Compound; Space group; System; Method; Remark; Result
gas-phase dissociative electron attachment e⁻ + PhOMe → C7H7O⁻ (SMILES [CH2]Oc1ccccc1) + H; -; parent molecule: anisole; B2GP-PLYP-D3(BJ)//ωB97X-D3(BJ); not checked against measurements; thermochemical threshold at 0 K 3.59 eV
ZnO (hexagonal, P63mc) with 6.25% In occupancy on the Zn site (2.6×10²¹ cm⁻³); -; host at its undoped r2SCAN lattice constants, with an ordered array of neutral impurities; r2SCAN; not checked against measurements; spin-orbit correction to the Fermi energy measured from the conduction band minimum of the undoped host with rigid bands at the same electron density 0.000 eV
amorphous In-Ga-Zn oxide (In:Ga:Zn = 1:1:2); -; O atom (neighbours Ga at 1.87 Å (which has 4 O), Zn at 2.01 Å (4 O), Ga at 2.15 Å (5 O), In at 2.22 Å (5 O)), defect-free, quenched sample 3; r2SCAN; "not checked against measurements; a learned potential made the glass"; O 1s XPS binding energy shift (initial-state approximation) referenced to the mean of all O sites in the defect-free film 0.39 eV
Os; P63/mmc, No. 194; unsupported nanowire of diameter 1 nm with its axis along [0001], made, 24 atoms in one repeat length; PBEsol on rescaled r²SCAN geometries; not checked against measurements; "formation energy per atom relative to the parent bulk crystal at 0 K 1.537 eV/atom; (E − E_bulk)/A at 0 K (A the nominal surface area) 4.40 J m⁻²"